First-principles data

At the HSE06 on r²SCAN geometries level, crystalline SiGe (F-43m) containing 6.25 P_Ge impurities per hundred Ge sites (1.5×10²¹ cm⁻³) (ordered alloy, periodically repeated neutral dopants, lattice constants fixed at the undoped r2SCAN values, no SOC) (remark: not checked against measurements) shows a number of free electrons per dopant of 1 and a theoretical band gap of the undoped host of 1.091 eV. According to LAK on r²SCAN geometries, 3C-SiC (F-43m) with As on 1.56% of the Si sites (7.6×10²⁰ cm⁻³) (periodic array of neutral dopants, at the undoped r2SCAN lattice, no spin-orbit coupling) (remark: not checked against measurements) has a number of free electrons per dopant of 1. At the TASK on r²SCAN geometries level, InGaZnO4 (R3m) with F on 2.78% of the O sites (1.4×10²¹ cm⁻³) (crystal with Ga and Zn in separate layers, periodic array of neutral dopants, site beside 1 Ga and 3 Zn, at the undoped r2SCAN lattice, site symmetry m, no spin-orbit coupling) (remark: not checked against measurements; another form is close in energy, and other methods may prefer it) shows a number of free electrons per dopant of 1. According to LAK on r²SCAN geometries, cubic SiC (3C, F-43m) doped with 4.5×10²⁰ cm⁻³ Bi (0.926% of the C sites) (periodically doped with neutral impurities, r2SCAN cell parameters from before doping, excluding SOC) (remark: not checked against measurements) has a number of free electrons per dopant of 1. According to r²SCAN, InP (space group F-43m) doped with 7.3×10²⁰ cm⁻³ Te occupying 3.7% of the P sublattice (ordered neutral dopants, r2SCAN+rVV10 lattice parameters of the pristine host, spin-orbit coupling neglected) (remark: not checked against measurements) has a number of free electrons per dopant of 1. According to r²SCAN, cubic SiC (3C, F-43m) doped with 4.5×10²⁰ cm⁻³ As (0.926% of the Si sites) (periodically doped with neutral impurities, r2SCAN cell parameters from before doping, excluding SOC) (remark: not checked against measurements) has a number of free electrons per dopant of 1. At the LAK on r²SCAN geometries level, InAs (space group F-43m) doped with 5.6×10²⁰ cm⁻³ Ge occupying 3.12% of the In sublattice (ordered neutral dopants, r2SCAN+rVV10 lattice parameters of the pristine host, spin-orbit coupling neglected) (remark: not checked against measurements) shows a number of free electrons per dopant of 1. At the LAK on r²SCAN geometries level, crystalline InGaZnO4 (R3m) at a substitutional Ti doping level of 3.1×10²¹/cm³ (Zn-site fraction 25%) (layered Ga/Zn ordering, periodically repeated neutral impurities, r2SCAN lattice of the pure host crystal, spin-orbit coupling not included) (remark: not checked against measurements; one dopant per cell can't show mixed charge states; dopant states pin the Fermi level, so the carrier count is an estimate) shows a number of free electrons per dopant of 0.80. According to LAK on r²SCAN geometries, GaN (P63mc) with O on 2.78% of the N sites (1.2×10²¹ cm⁻³) (periodic array of neutral dopants, at the undoped r2SCAN lattice, no spin-orbit coupling) (remark: not checked against measurements) has a number of free electrons per dopant of 1. At the LAK on r²SCAN geometries level, GaN (P63mc) with Ge on 2.08% of the Ga sites (9.2×10²⁰ cm⁻³) (periodic array of neutral dopants, at the undoped r2SCAN lattice, no spin-orbit coupling) (remark: not checked against measurements) shows a number of free electrons per dopant of 1. At the r²SCAN level, InGaZnO4 (R3m) with Hf on 11.1% of the Ga sites (1.4×10²¹ cm⁻³) (crystal with Ga and Zn in separate layers, periodic array of neutral dopants, at the undoped r2SCAN lattice, no spin-orbit coupling) (remark: not checked against measurements) shows a number of free electrons per dopant of 1. At the r²SCAN level, 4H-SiC:Bi (P63mc, [Bi] = 1.3×10²¹ cm⁻³, 2.78% of C sites) (neutral dopant in a periodic supercell, hexagonal site with 4 Si neighbors, undoped r2SCAN lattice parameters, 3m site symmetry, without SOC) (remark: not checked against measurements; another form is close in energy, and other methods may prefer it; one dopant per cell can't show mixed charge states) shows a number of free electrons per dopant of 1.